Simulation summary

bare α-Al2O3(0001), ordered monolayer of the carboxylic acid C12H25NO2 (R-COOH → RCOO* + H*, R = 11-aminoundecyl, H* on a surface anion), 2.56 molecules per nm², 1 per cell
functional: rev-vdW-DF2
remark: not checked against measurements
grafting energy per molecule from the vapour onto the ungrafted surface (favourable when negative): -3.06 eV
reaction energy per unit area relative to the uncoated surface and gas-phase molecules (negative = favorable): -7.8 eV/nm²

interstitial O near the interface of Al2SiO5 on GaN(0001), 1.3 Å into the amorphous Al2SiO5 from interface 2, the N face, (000-1), of GaN against Al2SiO5, bonded to 2 Al + 1 Si at charge +2, bonded to 3 Al at charge -2
functional: r2SCAN
remark: one site in one model; one charge is only metastable; the glass itself may hold the carrier; the defect moves or rebonds away from this site; the same calculation in HSE06 missed its lab check
E(+1/0) − E<sub>V</sub>, with E<sub>V</sub> of GaN: -0.24 eV

hexagonal indium nitride, Pd incorporated on the In sublattice (PdIn)
functional: r2SCAN with HSE06 band edges
remark: an unsure finite-size correction; less sure for a partly filled d or f shell; a lower state may be missing; this method missed its lab check
(+1/+3) defect level above the top of the valence band: 0.37 eV
(+1/+3) defect level below the bottom of the conduction band: 0.31 eV

bare β-Ga2O3(010), ordered monolayer of the sulfonic acid C6H6O3S (R-SO3H → RSO3* + H*, R = phenyl, H* on a surface anion), 4.37 molecules per nm², 3 per cell
functional: rev-vdW-DF2
remark: this kind of calculation missed its lab check
molecular layer thickness, taken as the vertical distance from the uncoated surface's top atom to the layer's top atom, H not counted: 6.1 Å

amorphous In-Ga oxide (In:Ga = 1:1), O atom (bonded to 3 Ga; 3.33 Å from the defect) at interstitial H (charge -1; as a hydroxyl; nearest metals Ga at 2.3 Å, Ga at 2.5 Å, In at 2.5 Å, In at 3.2 Å and In at 3.2 Å)
functional: r2SCAN
remark: such values missed their lab check; a learned potential made the glass; metals trap two of the electrons, and in HSE06 such forms are almost never as stable as charge +1; includes a lasting rearrangement of the glass
¹⁷O quadrupolar coupling constant C_Q: 6.76 MHz
asymmetry parameter η of the electric field gradient tensor: 0.51

diamond (carbon), substitutional Ru impurity (RuC), +1 charge state, electron spin 1/2, approximately tetragonal (D<sub>2d</sub>) center
functional: HSE06
total spin population on the C atoms: 0.21 electrons
total spin population on the Ru atoms: 0.79 electrons

bare Ir(111), band of the bend of IrH bonded to 9 Ir (the higher in wavenumber of 2 such; one mode per cell) at the reacting site before the step Br* + H* → HBr (earlier: HBr dissociates at a bond to H), 1.0 nm² cell
functional: rev-vdW-DF2
remark: such values missed their lab check in r2SCAN+rVV10
harmonic frequency: 445 cm-1

SiO<sub>2</sub>(101) (α-cristobalite, 4.9 single silanols/nm²), reaction Zn-O-H* + AlMe3 → Zn-O-AlMe2* + CH4 (next cycle's ligand exchange; following O-H* + ZnMe2 → O-ZnMe* + CH4 and then O-ZnMe* + H2O → O-Zn(OH)* + CH4; the grafted Zn is bonded to one O and one OH of the surface), cell area 1.63 nm²
functional: transition-state theory on RPBE//r2SCAN+rVV10
remark: r2SCAN+rVV10 missed its lab check on barriers
lg(k/s⁻¹) for passage over the barrier from the adsorbed state at 100 °C: -0.4
lg(k/s⁻¹) for passage over the barrier from the adsorbed state at 200 °C: 2.6
lg(k/s⁻¹) for passage over the barrier from the adsorbed state at 300 °C: 4.6
lg(k/s⁻¹) for passage over the barrier from the adsorbed state at 400 °C: 5.9

low-density non-crystalline InGaZnO<sub>4</sub> (mass density 5.53 g/cm³), Zn atom (bonded to 4 O; 3.36 Å from the defect) at an O vacancy holding one H (charge -1; as H on metal; the missing O was bonded to 1 Ga and 2 Zn; nearest metals Zn at 1.2 Å, Zn at 1.8 Å, Ga at 1.9 Å, Zn at 3.3 Å and Ga at 3.8 Å)
functional: HSE06 on r2SCAN geometries
remark: such values missed their lab check; a learned potential made the glass; it may ionize in a larger cell; metals trap two of the electrons, and in HSE06 such forms are almost never as stable as charge +1; the sign means little, as η is near 1
⁶⁷Zn quadrupole coupling constant (C_Q): -17.2 MHz

amorphous In-Zn oxide (In:Zn = 2:1), H atom (of a hydroxyl; nearest O at 0.976 and 2.01 Å; its O has Zn at 1.98 Å (which has 5 O), Zn at 2.19 Å (5 O), In at 2.28 Å (4 O)) at interstitial H (charge -1; as a hydroxyl; nearest metals Zn at 2.5 Å, Zn at 2.7 Å, In at 2.7 Å, In at 3.0 Å and In at 3.0 Å)
functional: HSE06 on r2SCAN geometries
remark: such values missed their lab check, which had only other elements; a learned potential made the glass; the structure isn't a minimum in HSE06; it may ionize in a larger cell; metals trap two of the electrons, and in HSE06 such forms are almost never as stable as charge +1; includes a lasting rearrangement of the glass
NQCC C_Q for ²H: 0.261 MHz
asymmetry parameter η of the electric field gradient tensor: 0.01

reaction Al(N(CH3)2)2(dmap)* → Al(N(CH3)2)(dmap)* + N(CH3)2* on Al-terminated NiAl(100), dmap: 1-dimethylamino-2-propoxide
functional: rev-vdW-DF2
TS Al···N distance (bond cleavage): 2.47 Å
imaginary frequency of the transition state (magnitude, rigid slab): 155 cm-1
q<sub>Bader</sub>(ads) at the TS: -1.67 e
E<sub>ZPE</sub>(TS) − E<sub>ZPE</sub>(IS): 0.01 eV

Ti<sub>5</sub>Si<sub>3</sub> (pentatitanium trisilicide) in #193, Ar bound to the Si vacancy, argon with 8 Ti in its first coordination shell
functional: r2SCAN
d<sub>min</sub>(Ar-Ti): 2.44 Å
off-center displacement of Ar from the vacancy at the nearest ideal Si site: 0.38 Å

pristine monoclinic ZrO<sub>2</sub>(-111), etch step *OH + *OH → *O + H2O(g) (H2O forming from OH and a neighbouring OH; once the site has reacted with 2 HF), 1.33 nm² supercell
functional: RPBE//r2SCAN+rVV10
remark: not checked against measurements; a better way to the gas may need less
energy change on desorption of the gaseous product: 0.92 eV

Co (cobalt) in #194, step running along [-12-10] that results from misorientation towards (0001) on the (10-11) surface, (20-23) vicinal slab, no reconstruction, step height 1 layer, terrace width 10.0 Å, short first interlayer spacing on the terrace, lowest-energy step-edge termination (PBEsol), minimum coordination number 7 at Co
functional: PBEsol
remark: the same calculation in r2SCAN+rVV10 missed its lab check; depends on the convention for the terraces' area, here their perpendicular projection
energy to form one repeat length of step edge: 258 meV
step energy per unit length: 105.3 meV/Å

HfSiO<sub>4</sub> (hafnium silicate) in #141, B–F defect pair (BSi–FO), charge +1, spin 1/2, about Cs symmetry, nucleus: Hf with 8 O at 2.10 to 2.31 Å, 4.01 Å from the atom with the most spin
functional: HSE06
remark: the isotropic part lacks core polarization
¹⁷⁷Hf Fermi contact hyperfine interaction: -7.64 MHz
¹⁷⁷Hf dipolar HFC A<sub>dip</sub> (A∥ = A<sub>iso</sub> + 2A_dip): 0.77 MHz

the first transition state in the aqueous cleavage of the Si-O bond of Si(OH)3-OSi(OH)3 (a cluster model of SiO2) by H3PO4, 6 further explicit waters, etchant at 1 mol/L, associative path; at this point: Si-O forms
functional: ωB97M-V/SMD//B3LYP-D4
Wiberg bond index (WBI) for the Si-O bond to the departing group: 0.71
intrinsic atomic orbital (IAO) charge on the Si center: 1.91 e
leaving-oxygen IAO charge: -1.01 e
Wiberg bond index of the forming Si–O bond: 0.21

4H-silicon carbide, Cl incorporated on the C sublattice paired with vanadium incorporated on the Si sublattice, 4H polytype, charge +1, spin 3/2, on the quasi-cubic site of C and the quasi-cubic site of Si, about Cs symmetry, nucleus: Si with 4 C at 1.88 to 1.90 Å, 5.62 Å from the atom with the most spin
functional: DD-PBE0 on HSE06 geometries
remark: the isotropic part lacks core polarization
²⁹Si Fermi contact term: -29.4 MHz
²⁹Si anisotropic hyperfine parameter b (with A∥ = a + 2b): -0.63 MHz

amorphous indium zinc oxide with an atomic In:Zn ratio of 1:2, O atom (bonded to 1 In and 4 Zn; to 1 In and 3 Zn without the defect; 2.58 Å from the defect) at interstitial H (charge -1; as H on metal; nearest metals Zn at 1.6 Å, In at 1.8 Å, Zn at 2.4 Å, Zn at 2.9 Å and Zn at 3.1 Å)
functional: HSE06 on r2SCAN geometries
remark: such values missed their lab check; a learned potential made the glass; usually not the lowest form at this charge
¹⁷O quadrupolar coupling constant C_Q: -1.35 MHz

[RhCl₂(H₂O)₄]⁺ + Cl⁻ ⇌ [RhCl₃(H₂O)₃] + H₂O in water
functional: PBE0-D3(BJ)/SMD//B3LYP-D4 with 12 explicit outer waters
remark: the same calculation in ωB97M-V/SMD missed its lab check; the method's mean absolute error on like measurements is 3.3 log units
common logarithm of the equilibrium binding constant at 25 °C: 2.6

the reaction MoO2Cl2* → MoO2Cl* + Cl* on Mo(321) precovered with 12.6 NH per nm², 1.11 nm² cell
functional: optB88-vdW//rev-vdW-DF2
remark: the same calculation in rev-vdW-DF2 missed its lab check on clean surfaces' barriers; a bond is so stretched that an adsorbate may be little more than its pieces; it may split as it lands; the saddle has no imaginary mode on a rigid slab
energy barrier for the surface reaction from the adsorbed initial state: 0.01 eV

W_Hf substitutional defect near the interface of amorphous HfO<sub>2</sub> on 1L WSe<sub>2</sub>, interface 1, depth 3.4 Å into a-HfO<sub>2</sub>, 6 oxygen neighbors
functional: HSE06+D3(BJ)
remark: one site in one model; this method missed its lab check
(+2/+1) charge transition level above the VBM of monolayer WSe<sub>2</sub>: 0.59 eV
E<sub>C</sub> − ε(+2/+1) for monolayer WSe<sub>2</sub>: 1.16 eV
(+2/+1) charge transition level above the a-HfO<sub>2</sub> VBM: 2.94 eV
energy from the +2/+1 transition level up to the amorphous HfO<sub>2</sub> CBM: 2.61 eV
(+1/0) charge transition level above the VBM of monolayer WSe<sub>2</sub>: 1.26 eV
E<sub>C</sub> − ε(+1/0) for monolayer WSe<sub>2</sub>: 0.49 eV

Cp ligand loss, Al(N(CH<sub>3</sub>)<sub>2</sub>)2(C5H5)(ads) → Al(N(CH<sub>3</sub>)<sub>2</sub>)2(ads) + C5H5(ads), on the Al-terminated Ni<sub>2</sub>Al<sub>3</sub>(10-11) surface
functional: harmonic transition-state theory on RPBE//rev-vdW-DF2
remark: an adsorbate's ring lies on the surface, and has nearly left its metal
lg(k<sub>fwd</sub>/s⁻¹) at 200 °C: 7.1
lg(k<sub>fwd</sub>/s⁻¹) at 300 °C: 8.2
lg(k<sub>fwd</sub>/s⁻¹) at 400 °C: 9.0

Si<sub>0.5</sub>Ge<sub>0.5</sub>(100)(2×1) surface with one chlorine atom bonded to each end of every dimer, I atom (in H2ISi; bonded to Si) of reacted SiH2I2 (split into ClH2ISi (with Cl from the slab, with no bond to the surface) and I (on Ge)), 0.82 nm⁻² coverage
functional: r2SCAN ΔSCF on r2SCAN+rVV10 geometries
remark: not checked against measurements; one random arrangement of the alloy; other products may be lower
I 3d5/2 core-level shift (CLS) from the line of I bound to Si in gas-phase SiH<sub>2</sub>I<sub>2</sub>: -0.93 eV
initial-state contribution to the I 3d5/2 core-level shift relative to I bonded to Si in gas-phase SiH<sub>2</sub>I<sub>2</sub>: 0.08 eV
electronic relaxation part of the iodine 3d5/2 XPS shift, referenced to I attached to Si in SiH<sub>2</sub>I<sub>2</sub> vapour: -1.01 eV

monoclinic HfO2 in P21/c, C on O's site next to Sc on Hf's site, charge +2, spin 1/2, on the O site with 3 Hf at a mean 2.08 Å, about C1 symmetry, nucleus: O with 1 C at 1.37 Å, 1 Hf at 2.17 Å and 1 Sc at 2.24 Å, 1.37 Å from the atom with the most spin
functional: DD-PBE0 on HSE06 geometries
isotropic hyperfine interaction with the oxygen-17 nucleus: -13.4 MHz
¹⁷O dipolar hyperfine coupling T (A∥ = a<sub>iso</sub> + 2T): -21.7 MHz
C<sub>Q</sub>(¹⁷O): -7.46 MHz
spin density integrated over the atom's Voronoi cell: 0.124 electrons